Compound, Case, Method, Remark, "Common logarithm of the reaction probability per surface collision from the gas phase at 300 °C, layer blocking not included"
MoF₅* → MoF₄* + F* on Mo(110) precovered with 10.7 H/nm², lateral cell area: 1.12 nm², harmonic transition-state theory on r²SCAN+rVV10//rev-vdW-DF2, "the same calculation in rev-vdW-DF2 missed its lab check on clean surfaces' barriers; may be too fast, as any rise to the separated fragments isn't counted", 0.0
elementary step N₂H₄* → NH₂NH* + H* on CH₂CHCH₂-covered Rh(211) with 2.8 preadsorbed CH₂CHCH₂ per nm², lateral cell area: 1.07 nm², harmonic transition-state theory on r²SCAN+rVV10//rev-vdW-DF2, the same calculation in rev-vdW-DF2 missed its lab check on clean surfaces' barriers; any barrier to entering the layer is left out; the slab's lower magnetic state isn't used, 0.0
"CH₃CH(CH₃)OH(ads) → CH₃CH(CH₂)OH(ads) + H(ads) on Ru(0001) with 1.3 nm⁻² of preadsorbed 2,3-dimethylbutadiene", "1.59 nm² cell, dmbd: 2,3-dimethylbutadiene", harmonic transition-state theory on r²SCAN+rVV10//rev-vdW-DF2, "the same calculation in rev-vdW-DF2 missed its lab check on clean surfaces' barriers; any barrier to entering the layer is left out; may be too fast, as any rise to the separated fragments isn't counted", -1.5